Computed values

When Mg$_2$CdO$_3$ (space group No. 63) is calculated with HSE06+BSE, the refractive index at 589 nm with excitons is 2.008.
When ZrSc3Fe2Pd2 (space group I4mm) is calculated with vdW-DF-cx (remark: doubtful: it includes the strain energy of another functional's geometry), the formation energy is -0.55 eV per atom.
When Mg$_5$GaSn (space group No. 123) is calculated with PET-OMAD-S (machine-learned potential), the lowest optical phonon at the zone centre (negative if imaginary) is 77.78 cm⁻¹.
We ran DFT-HSE06 on TaFePtPd (space group I-4m2) (+2% biaxial strain in the (001) plane) and found that its calculated band gap is 0.00 eV.
When Y3AuAl3Si2 (space group P-62m) is calculated with DFT-r2SCAN, the resistivity from phonons at 300 K (in the basal plane) is 67.56 μΩ cm, the resistivity from phonons at 300 K (along c) is 155.4 μΩ cm, the electron-phonon coupling constant λ is 1.085 and the electrons' mean free path at 300 K is 3.052 nm.
When chalcopyrite-type CuPN$_2$ ((110)-plane biaxial strain: -2.4%) is calculated with DFT-r2SCAN, the volume is 9.3 Å³ per atom.
We ran BEEF-vdW on Hf$_2$WPd (space group No. 123) (uniaxial strain ∥ [110]: +1.5%) and found that its volume is 18.6 Å³ per atom.
We ran DFT-HSE06 on SrPt$_2$Cd$_3$ (space group No. 191) and found that its elastic constant C33 is 161.7 GPa, its elastic constant C44 is 38.67 GPa, its Poisson's ratio (Hill average) is 0.329, its longitudinal speed of sound in a polycrystal is 3.436 km/s, its transverse speed of sound in a polycrystal is 1.733 km/s and its elastic Debye temperature is 205.6 K.